First-principles data

Q: What does VASP (PBEsol, Makov-Payne) give for Se-doped Al18Ga28B2N48 under −1% strain?
A: The (+/−) transition level depth is -0.350 eV and the optical ionisation energy is 0.408 eV.

Q: What does DFT-r2SCAN give for the (021) surface of Pd3CdH2 (Cmmm)?
A: The surface energy is 0.7 J/m2.

Q: What does DFT-r2SCAN give for TlBi(PO4)2 (I-4, no. 82)?
A: The heat of formation is -1.9 eV per atom.

Task: estimate the r2SCAN+U result for Ba2Mn2O5 (Pbam, no. 55).
Answer: heat of formation -2.5 eV per atom

Task: estimate the DFT-r2SCAN result for MoRe2AlSi (I4mm, no. 107).
Answer: net magnetic moment μ 0.0 μ_B/atom

Q: What does DFT-PBE give for CaBeSi (P63/mmc, no. 194)?
A: The calculated bandgap is 0.0 eV.

Q: What does r2SCAN+rVV10 give for CaSn2P2 (R-3m, no. 166)?
A: The heat of formation is -0.6 eV per atom.

Q: What does DFT-r2SCAN give for Ti5Sn3C3 (P3m1, no. 156)?
A: The heat of formation is -0.7 eV per atom.